DFT results

Q: What does rev-vdW-DF2 give for the band of the bend of OH bonded to Ga (one mode per cell) at the reacting site before the step O-H* + SiH3(NiPr2) → O-SiH3* + HNiPr2 on amorphous InGaZnO4 with 6.9 OH per nm² (1.2 nm² cell) (remark: such values missed their lab check in r2SCAN+rVV10; one small patch, and a learned potential made the glass)?
A: The wave number (harmonic) is 872 cm-1.

Task: estimate the r2SCAN+rVV10 result for the band of the O-H stretch of weakly hydrogen-bonded OH bonded to Si (2 modes per cell) at the reacting site after the step O-H* + HfCl4 → O-HfCl3* + HCl on (101) surface of α-cristobalite SiO2 with 4.9 Q³ silanols/nm² (1.6 nm² surface cell) (remark: such values missed their lab check in r2SCAN+rVV10; the product may have lower forms).
Answer: intensity-weighted band centre (harmonic) 3780 cm-1 and harmonic frequency ω of the deuterated analog (D for H) 2754 cm-1

Q: What does HSE06 at r2SCAN's lattice give for F on O's site next to interstitial H in cubic Sc2O3 (space group Ia-3) (charge -1, C1 symmetry, local vibrational mode: the 3rd highest of 3)?
A: The vibrational wavenumber in the harmonic approximation using a cell with 80 sites and a single k point is 930 cm-1.

Q: What does r2SCAN give for C at the O position paired with Si at the Hf position in HZO (space group Pc) (polar orthorhombic phase, Hf and Zr in alternate (001) planes, charge -2, at a 4-fold site of O, C1 symmetry, local vibrational mode: the highest of 3) (remark: its lab check passed, but had no case like this; the structure may be metastable in r2SCAN)?
A: The wave number within the harmonic approximation is 903 cm-1, the harmonic wavenumber for ²⁸Si → ³⁰Si isotopic substitution at the Si atom of the defect is 899 cm-1, the harmonic vibrational wavenumber after ¹²C → ¹³C isotopic substitution of the defect's C is 880 cm-1 and the harmonic LVM frequency with one ¹⁶O located 1.70 Å from the defect Si replaced by ¹⁸O is 896 cm-1.

Q: What does r2SCAN+rVV10 give for the band of the antisymmetric deformation of CH3 bonded to N (mixed with the umbrella of CH3 bonded to N; the lower in wavenumber of 2 such; one mode per cell) at the reacting site after the step SiMe3(NMe2) → SiMe3* + NMe2* on clean (-111) facet of m-ZrO2 (1.3 nm² surface cell) (remark: such values missed their lab check in r2SCAN+rVV10; the product may have lower forms)?
A: The wave number (harmonic) is 1472 cm-1 and the harmonic frequency ω of the deuterated analog (D for H) is 1063 cm-1.

Task: estimate the rev-vdW-DF2 result for the band of the Si-Cl stretch of Cl bonded to Si (mixed with the motion of the slab's own bonds; 3 modes per cell) at the reacting site after the step SiH2Cl2(g) → SiH2Cl* + Cl* (at two bonded surface atoms (bare Si and bare Si)) on otherwise H-saturated Si(110) surface (1.3 nm² surface cell) (remark: the product may have lower forms).
Answer: intensity-weighted band centre (harmonic) 512 cm-1

Q: What does rev-vdW-DF2 give for the band of the C-C stretch of CH bonded to two C and Ru (the lower in wavenumber of 2 such; 2 modes per cell) at the reacting site after the step RuCp2 → C10H9Ru* + H* (RuCp2 dissociates at a C-H bond of a ring) on Ir(111), with a quarter layer of O in fcc hollows (2×2) (1.0 nm² cell) (remark: such values missed their lab check in r2SCAN+rVV10; the product may have lower forms)?
A: The intensity-weighted band centre (harmonic) is 1109 cm-1.

Task: estimate the PBEsol result for the band of the wag of H bonded to B and Mo (2 modes per cell) at the reacting site after the step BH3 → BH2* + H* on bare Mo(110) surface (1.1 nm² surface cell) (remark: such values missed their lab check in r2SCAN+rVV10; the product may have lower forms).
Answer: intensity-weighted band centre (harmonic) 404 cm-1